Formula & Symmetry & Case & Functional & Remark & Result \\
\hline
YPt2Ge2 & Cmme & Zn substituting for Ge (4-fold site), 1 in 12 & PBEsol & - & density of states within about 0.4 eV of the Fermi level 0.490 states/eV per atom \\
cubic iron monoaluminide & #221 & Hg atom occupying an Al lattice site, 12.5% Hg-doped & MS0 & doubtful: the cells may be in different spin or electronic states, so their differences needn't come from the stated change & density of states within about 0.4 eV of the Fermi level 1.074 states/eV per atom; spin polarisation near the Fermi level -67.58 % \\
AuAl & P-6m2 & Sn substituting for Al, 1 in 12 & optB88-vdW & - & density of states within about 0.4 eV of the Fermi level 0.281 states/eV per atom \\
orthorhombic MgAg₂Ga₅ & #55 & Si atom occupying a Ga lattice site (site 2 of 3), 1 in every 20 substituted & HSE06 & - & density of states within about 0.4 eV of the Fermi level 0.274 states/eV per atom \\
tetragonal SrCa₂YPt & #123 & neutral Y vacancy defect, supercell of 30 atoms & HSE06 & - & density of states within about 0.4 eV of the Fermi level 0.681 states/eV per atom \\
orthorhombic Nb₁₄PtSn & #65 & - & r²SCAN+SOC & - & density of states within about 0.4 eV of the Fermi level 0.957 states/eV per atom \\
ZrNi2Si2 & I4/mmm & V substituting for Si, 1 in 10 & HISS & - & density of states within about 0.4 eV of the Fermi level 0.370 states/eV per atom \\
NiAuAgIn2 & P3m1 & neutral Ag interstitial, 30-atom cell & PBEsol & - & density of states within about 0.4 eV of the Fermi level 0.496 states/eV per atom \\
orthorhombic In₅AlAs₃Sb₃ & #38 & - & HSE06 & - & density of states within about 0.4 eV of the Fermi level 0.296 states/eV per atom \\
Sr4Zn3Si & Pmm2 & neutral H interstitial, 32-atom cell & r2SCAN & - & density of states within about 0.4 eV of the Fermi level 0.644 states/eV per atom \\
Ti3MoCo2 & Cmmm & - & PBEsol & - & density of states within about 0.4 eV of the Fermi level 0.817 states/eV per atom; spin polarisation near the Fermi level 0.75 %; largest spin moment on one atom 0.271 μB \\
tetragonal dichromium boride & - & - & HSE03 & - & density of states within about 0.4 eV of the Fermi level 0.511 states/eV per atom \\
Cu3AsS4 & P-43m & Cd substituting for As, 1 in 4 & OFR2 & - & density of states within about 0.4 eV of the Fermi level 0.471 states/eV per atom \\
PtAg3 & P-6m2 & - & OFR2 & - & density of states within about 0.4 eV of the Fermi level 0.337 states/eV per atom \\
cubic Ba₂PtInO₆ & #225 & - & r2SCAN & - & density of states within about 0.4 eV of the Fermi level 0.576 states/eV per atom \\
tetragonal Sc₂HfPt₉ & #123 & neutral Sc vacancy defect, supercell of 24 atoms & SCAN & - & density of states within about 0.4 eV of the Fermi level 0.616 states/eV per atom \\
tetragonal AuCuIn₄ & #123 & neutral Cu vacancy defect, supercell of 24 atoms & PBEsol & - & density of states within about 0.4 eV of the Fermi level 0.349 states/eV per atom \\
triclinic GeSi₃C₃Sn & #1 & P atom occupying a C lattice site (site 6 of 6), 1 in every 12 substituted & HSE06 & - & density of states within about 0.4 eV of the Fermi level 0.130 states/eV per atom \\
1T-TiTe2 & P-3m1 & In substituting for Ti, 1 in 9 & HISS & - & density of states within about 0.4 eV of the Fermi level 0.172 states/eV per atom \\
Sc2AgGa2 & C2/m & Zr substituting for Sc (next to 4 Ag and 6 Ga), 1 in 12 & HSE06 & - & density of states within about 0.4 eV of the Fermi level 0.458 states/eV per atom \\
cubic Y₂IrRh & #225 & Pd atom occupying an Ir lattice site, 1 in every 8 substituted & HSE06 & - & density of states within about 0.4 eV of the Fermi level 0.335 states/eV per atom \\
hexagonal Ti₃C₂Si & #194 & Gd atom occupying a Ti lattice site (6-fold site), 1 in every 24 substituted & r2SCAN & - & density of states within about 0.4 eV of the Fermi level 0.301 states/eV per atom; spin polarisation near the Fermi level -0.57 %; net spin moment of the cell 7.011 μB; largest spin moment on one atom 6.882 μB \\
tetragonal TiIrGa₅ & #123 & - & optPBE-vdW & - & density of states within about 0.4 eV of the Fermi level 0.509 states/eV per atom \\
monoclinic Sc₂Ni₆Ge & #12 & - & PBEsol & - & density of states within about 0.4 eV of the Fermi level 0.710 states/eV per atom \\
infinite-layer SrCuO2 & P4/mmm & Al substituting for Cu, 12.5% Al & HISS & - & density of states within about 0.4 eV of the Fermi level 0.122 states/eV per atom \\
Cu2In3 & P-3m1 & neutral Cu vacancy, 30-atom cell & HSE06 & - & density of states within about 0.4 eV of the Fermi level 0.304 states/eV per atom \\
NbVW2 & F-43m & Fe substituting for W (next to 4 V and 4 W), 6.25% Fe & r²SCAN+rVV10 & - & density of states within about 0.4 eV of the Fermi level 0.769 states/eV per atom \\
BaMgAgGe2 & I-4m2 & Si substituting for Ge, 1 in 10 & r2SCAN & - & density of states within about 0.4 eV of the Fermi level 0.272 states/eV per atom \\
cubic CaMn₇O₁₂ & #204 & F atom occupying an O lattice site, 4.17% F-doped & r2SCAN & not the ground state & density of states within about 0.4 eV of the Fermi level 0.151 states/eV per atom; spin polarisation near the Fermi level 99.81 %; net spin moment of the cell 55 μB; largest spin moment on one atom 3.577 μB \\
tetragonal Y₂Au₃Al₄Sn & #115 & neutral Al-on-Y antisite defect, supercell of 40 atoms & optB88-vdW & - & density of states within about 0.4 eV of the Fermi level 0.330 states/eV per atom \\
monoclinic Ba₂Zn₂Al & #12 & Li atom occupying a Zn lattice site (9-fold site), 1 in every 12 substituted & BEEF-vdW & - & density of states within about 0.4 eV of the Fermi level 0.791 states/eV per atom \\
tetragonal Co₂AlGe & #123 & neutral Al-on-Co antisite defect, supercell of 32 atoms & HSEsol & - & density of states within about 0.4 eV of the Fermi level 0.278 states/eV per atom \\